Simulation summary

A neutral In antisite on the Y site (site 3 of 4) in ordered Y3Sc0.5In0.5N4 (P2/m, no. 10) (relative to the pure elements, supercell of 32 atoms) was studied in GGA-PBEsol, where its E_f equals 4.14 eV.
A neutral missing Sn atom in Ba3Sn2BiO9 (P-3m1, no. 164) (relative to the pure elements, supercell of 30 atoms) was studied in r²SCAN (remark: doubtful: a missing or small moment may come from starting with too little spin, or none), where its E_f equals 9.31 eV.
A neutral missing Zr atom (16-fold site) in YZr2Co9 (R3m, no. 160) (relative to the pure elements, supercell of 36 atoms) was studied in PET-OMat-S (machine-learned potential), where its E_f equals 2.45 eV.
Within GGA-PBEsol, a neutral P-on-In antisite (next to 2 As and 2 P) in In3Ga3P4As2 (Pmm2) (24-atom cell, from the pure elements) (remark: doubtful: the cell isn't fully relaxed) is found to have an E_f of 1.91 eV.
Within GGA-PBEsol, neutral H at an interstitial site in GdAgCu4 (F-43m, no. 216) (relative to the pure elements, supercell of 24 atoms) is found to have an E_f of 0.07 eV.
Within r2SCAN+D3(BJ), a neutral P vacancy (site 1 of 3) in In7P3As4 (R3m) (42-atom cell, from the pure elements) (remark: doubtful: it includes the strain energy of another functional's geometry) is found to have an E_f of 2.87 eV.
Within r²SCAN, neutral H at an interstitial site in germanium monosulfide (Amm2, no. 38) (24-atom cell, Ge-rich growth conditions) (remark: doubtful: it includes the strain energy of another functional's geometry) is found to have an E_f of 0.81 eV.
Within PET-OMat-S (machine-learned potential), a neutral missing Co atom in TbCoC (P42/mmc, no. 131) (relative to the pure elements, supercell of 24 atoms) is found to have an E_f of 2.50 eV.
A neutral missing Ge atom (next to 3 Ge and 6 Sc) in Sc3Ge4 (Cmcm, no. 63) (42-atom cell, Sc-rich growth conditions) was studied in GGA-PBEsol, where its E_f equals 0.31 eV.
A neutral missing Si atom in TaTi5C4Si2 (P-3m1, no. 164) (relative to the pure elements, supercell of 48 atoms) was studied in GGA-PBEsol, where its E_f equals 2.46 eV.
A neutral Zn antisite on the Hg site in ordered Hg0.5Zn0.5S (R3m, no. 160) (relative to the pure elements, supercell of 28 atoms) was studied in TM (remark: doubtful: it includes the strain energy of another functional's geometry), where its E_f equals -1.35 eV.
Within r2SCAN+D3(BJ)-ATM, a neutral missing vanadium atom in magnesium pyrovanadate (C2/c, no. 15) (relative to the pure elements, supercell of 44 atoms) (remark: doubtful: it includes the strain energy of another functional's geometry) is found to have an E_f of 12.59 eV.
A neutral Mn antisite on the Cl site (site 2 of 2) in Na2PbMnCl6 (R3, no. 146) (relative to the pure elements, supercell of 30 atoms) was studied in PET-OMat-S (machine-learned potential), where its E_f equals 5.36 eV.
A neutral O interstitial in CdO (P63mc) (32-atom cell, O-rich) was studied in r2SCAN+D3(BJ) (remark: doubtful: it includes the strain energy of another functional's geometry), where its E_f equals 1.35 eV.
A neutral missing K atom (10-fold site) in K5AuO2Te (P4/mmm, no. 123) (relative to the pure elements, supercell of 36 atoms) was studied in MACE-MPA-0+D3(BJ) (machine-learned potential), where its E_f equals 1.94 eV.
Within HSE, a neutral missing Mo atom (13-fold site) in Hf5Mo5Ge6 (P321, no. 150) (relative to the pure elements, supercell of 32 atoms) (remark: doubtful: it includes the strain energy of another functional's geometry) is found to have an E_f of 1.25 eV.